PF on the Ni/Si-terminated (111) surface of NiSi by rev-vdW-DF2 => net charge of the adsorbed species by Bader analysis -0.85 e, adsorption-induced work function shift Δφ for a surface area of 1.16 nm² per adsorbate 0.16 eV, top harmonic vibrational frequency of the adsorbed species 698 cm^-1
dissociation of adsorbed Mo(CO)6 into adsorbed Mo(CO)5 and CO on Si-terminated hexagonal MoSi2(10-11) by RPBE//rev-vdW-DF2 (remark: the reactant is unbound in this method, so this means little) => intrinsic activation energy of the surface step, from the adsorbed reactant 1.39 eV
gaseous O2CH⁺, singlet, rearranged, cation of: the neutral radical of the formato ligand by ωB97X-D3(BJ) => lowest Hirshfeld partial charge on any O atom 0.04 e, most positive Hirshfeld charge on a single O atom 0.06 e
clean W(110) surface versus an a-SiO2 surface with 4.1 OH groups per nm², initial uptake of tricarbonyl(trimethylenemethane)ruthenium with no inhibitor, partial pressure of the precursor: 10 Pa by transition-state theory on rev-vdW-DF2//r2SCAN+rVV10 (no better than guessing on published processes) (remark: this method missed its lab check on sticking probabilities; first steps on ideal surfaces, not a film's selectivity; one patch of a glass that a learned potential made; the reference surface relaxed to a lower form; the slab has a lower form; this approach missed its lab check on selectivity; uptake on W(110) may be too high) => log10 uptake rate on W(110) minus log10 uptake rate on SiO2 at 150 °C 8.7
Al3Ni2 (P-3m1, No. 164), missing Ni atom (v_Ni) by RPBE + dilute-defect thermodynamics (remark: the same calculation in r2SCAN missed its lab check on diffusion in compounds) => apparent defect formation energy at 300 °C, stoichiometric composition 0.69 eV, effective defect formation energy E_f,eff from the local Arrhenius slope of concentration at 300 °C, off-stoichiometric with 0.2 at.% excess Al 0.39 eV, effective defect formation energy E_f,eff from the local Arrhenius slope of concentration at 300 °C, off-stoichiometric with 0.2 at.% excess Ni 1.22 eV
amorphous In-Zn oxide (In:Zn = 5:1), In atom (neighbours O at 2.07, 2.10, 2.20, 2.22 and 2.23 Å; H at 2.11 Å; nearest metal Zn at 2.96 Å; 2.07 Å from the defect) at an O vacancy holding two H (charge +1; as two H on metals; the missing O was bonded to 3 In; nearest metals In at 2.1 Å, In at 2.1 Å, In at 2.2 Å, Zn at 3.3 Å and Zn at 3.4 Å) by LAK on r2SCAN geometries (remark: a learned potential made the glass; the structure isn't a minimum in HSE06; this form is never the stable one in HSE06) => s-orbital spin population in the atom's PAW sphere -0.002 electrons, p-projected spin density integrated over the atomic PAW sphere -0.002 electrons, d-projected spin population within the atomic PAW sphere 0.001 electrons
bare Mo(110) vs. amorphous Si3N4, NH2 and NH densities 4.3 and 4.3 nm⁻², initial uptake of tricarbonyl(cycloheptatriene)molybdenum after the inhibitor (dimethylamino)trimethylsilane (100 Pa; a full layer wherever it stays), partial pressure of the precursor: 10 Pa by transition-state theory on optB88-vdW//r2SCAN+rVV10 (no better than guessing on published processes) (remark: r2SCAN+rVV10 missed its lab check on sticking probabilities; first steps on ideal surfaces, not a film's selectivity; one patch of a glass that a learned potential made; the slab has a lower form; this approach missed its lab check on selectivity; uptake on Mo(110) is rough) => log10 uptake rate on Mo(110) minus log10 uptake rate on Si3N4 at 150 °C 7.2, log10 uptake rate on Mo(110) minus log10 uptake rate on Si3N4 at 250 °C 5.4, log10 uptake rate on Mo(110) minus log10 uptake rate on Si3N4 at 350 °C 4.1
Cd-doped layered hexagonal ZnO (25% of cation sites, layers held flat), cell and ions relaxed to zero stress, single Zn36Cd12O48 SQS cell by DFT-LDA (remark: the same calculation in HSE06 missed its lab check) => theoretical energy gap (counting any defect levels) 0.54 eV
bare rutile TiO2(110), Cl atom (bonded to Ti of the surface) of the adsorbed product of the step HfCl4 → HfCl3* + Cl*, coverage 0.87 per nm² by HSE06 ΔSCF on r2SCAN+rVV10 geometries (remark: its lab check passed, but had no case like this; the product may have lower forms) => Cl 2p3/2 core-level binding energy (CLBE, from the surface's pre-adsorption vacuum level, aligned to one measured peak) 204.01 eV
(Y, Nb)-codoped t-ZrO2 (P42/nmc) with dopants on 6.25% and 6.25% of cation sites, respectively, polar-phase (001) in-plane lattice, ε∥ = 0%, this phase in its lowest-energy epitaxial orientation, single quasirandom Zr28Y2Nb2O64 supercell by r2SCAN+rVV10 => density 6.013 g/cm^3, effective polar vibrational mode frequency 208 cm^-1
perovskite cell of 8 SrTiO3 units with co-substitution of 4 Sr by Y and 4 Ti by Al, one SQS realization, zero-stress geometry, s.g. P1, a ≤ b ≤ c in pseudocubic notation by GGA-PBEsol (remark: the same calculation in r2SCAN+rVV10 missed its lab check; the cell is polar, so this may be a frozen ferroelectric's response; omits the quantum motion that keeps real SrTiO3 non-polar) => soft-mode frequency ωs in the a direction 114 cm^-1, frequency of the soft mode polarized along b 152 cm^-1, soft-mode frequency (E ∥ c) 72 cm^-1, fraction of the a-axis ionic permittivity due to the soft mode 0.20, soft-mode fraction of the ionic dielectric constant along b 0.12, soft-mode fraction of the ionic dielectric constant along c 0.22
H solute at the bcc Mo Σ17(530)[001] STGB, areal solute density 1.15 atoms/nm² by GGA-PBEsol (remark: the same calculation in r2SCAN missed its lab check) => min. E_seg, E(most stable segregation site) − E(most stable site in bulk Mo) -0.86 eV
AlNi (Pm-3m, No. 221), free-standing (100) nanofilm (thickness 0.72 nm), thickness 5 atomic layers, two Al-terminated surfaces, plus an ordered top-side Cl adlayer, areal density 6.1 at./nm² by PBEsol on rescaled r2SCAN geometries (remark: not checked against measurements) => adsorption energy per Cl atom relative to ½ Cl2 (negative = bound, no ZPE) -2.68 eV
the reaction Co(tmeda)* → Co(CH3N(CH3)CH2CHN(CH3)CH3)* + H* on Co(0001), tmeda: tetramethylethylenediamine by optB88-vdW//rev-vdW-DF2 (remark: the same calculation in rev-vdW-DF2 missed its lab check; the barrier may be too low, as DFT didn't follow the whole path) => intrinsic activation energy of the surface step, from the adsorbed reactant 1.51 eV
BN* + * → B* + N* on Si-terminated CoSi2(111), with * a surface site by harmonic transition-state theory on rev-vdW-DF2 (remark: this method missed its lab check on barriers; the saddle has no imaginary mode on a rigid slab) => log10 of the forward rate coefficient in s⁻¹ at 200 °C -7.1, log10 of the forward rate coefficient in s⁻¹ at 300 °C -3.7, log10 of the forward rate coefficient in s⁻¹ at 400 °C -1.2
(110)-stacked superlattice of MgO and CaO, both in the sodium chloride structure, period of 3 + 1 cation planes, relaxed to zero stress by HSE06 on r2SCAN+rVV10 geometries (remark: not checked against measurements) => energy relative to 0.75 rock-salt MgO + 0.25 rock-salt CaO 202.7 meV per formula unit